Computed values

compound	symmetry	functional	remark	result
V4AuAl3	Immm	r²SCAN	-	mean Bader basin volume V_Bader of V 13.2 Å^3; mean Bader basin volume V_Bader of Au 25.9 Å^3; mean Bader basin volume V_Bader of Al 12.4 Å^3
Pt2CuZn4	P21/c	r²SCAN	-	R at λ = 450 nm 53 %; R at λ = 550 nm 59 %; R at λ = 633 nm 62 %; R at λ = 650 nm 64 %
Nb4Au	Fmmm	r²SCAN	-	plasma energy 5.61 eV; Fermi-surface rms average of v_F 4.85 ×10⁵ m/s; interconnect figure of merit ρλ 8.59 ×10⁻¹⁶ Ω m²; ω_p,min 3.78 eV; largest intraband plasma frequency 6.73 eV; ρ × λ (best axis) 5.80 ×10⁻¹⁶ Ω m²
HfCu2Zn	Fm-3m	r²SCAN	metallic, and in good metals electrons carry most of the heat	K/G 2.84; v_l 4.45 km/s; transverse sound velocity 2.18 km/s; average sound velocity 2.45 km/s; Debye characteristic temperature 300 K; theoretical minimum κ_L 0.83 W/(m K)